Calculated properties

PBE predicts that GeMn$_3$O$_6$ [#146] has a calculated energy gap of 0.50 eV.

r2SCAN predicts that BC$_2$Li$_3$Ni$_9$ [#189] has a calculated energy gap of 0.00 eV.

r2SCAN+U gives GaInO$_3$ [#161] (no spin) a calculated energy gap of 2.44 eV. In the lab, GaInO3 (β-Ga2O3 type, C2/m) shows a band gap of 3.3 eV (approximate).

r2SCAN predicts that CaPdPo [#216] has a calculated energy gap of 0.00 eV.

HSE06 predicts that F$_8$GeSc$_2$ [#6] has a calculated energy gap of 4.99 eV.

HSE06 predicts that F$_6$K$_3$Y [#225] has a calculated energy gap of 8.04 eV.

HSE06 predicts that O$_8$SiSn$_6$ [#216] has a calculated energy gap of 2.20 eV.

r2SCANh gives InLiO$_8$W$_2$ [#3] a calculated energy gap of 4.45 eV.

HSE06 predicts that H$_{10}$Na$_6$Pt$_3$ [#139] has a calculated energy gap of 2.18 eV.

r2SCAN predicts that LaLiP$_2$Sn [#14] has a calculated energy gap of 0.79 eV.

HSE06 predicts that Cs2ZrCl4F2 [C2/m] has a calculated energy gap of 5.11 eV.

HSEsol gives Cl$_4$I$_2$W [#12] a calculated energy gap of 1.11 eV.